Mg$_2$Ni (Fm$\bar{3}$m); CHGNet 0.3.0 (machine-learned potential) (remark: without LO-TO splitting); top zone-centre optical mode: 234 cm^-1
C$_7$H$_8$N$_4$Te (P2$_1$); rVV10 (remark: without LO-TO splitting); top zone-centre optical mode: 3161 cm^-1
MgYRh2Sn2 (P-3m1); MACE-MPA-0 (machine-learned potential) (remark: without LO-TO splitting); top zone-centre optical mode: 241 cm^-1
Lu$_4$CGa$_2$ (I4/mmm); HSE (remark: without LO-TO splitting); top zone-centre optical mode: 483 cm^-1
TaV$_3$Ni$_4$ (Pmm2); PET-OMat-S (machine-learned potential) (remark: without LO-TO splitting); top zone-centre optical mode: 318 cm^-1
La$_2$Ni$_4$PdSi$_3$ (P$\bar{4}$m2); SevenNet-l3i5 (machine-learned potential) (remark: without LO-TO splitting); top zone-centre optical mode: 332 cm^-1
rock-salt YN (Fm$\bar{3}$m), (110)-plane biaxial strain: +1.6%, cell clamped out of plane; GGA-PBEsol (remark: without LO-TO splitting); top zone-centre optical mode: 181 cm^-1
C4H5BrN2O (P-1), at 1 GPa; rVV10 (remark: without LO-TO splitting); top zone-centre optical mode: 3489 cm^-1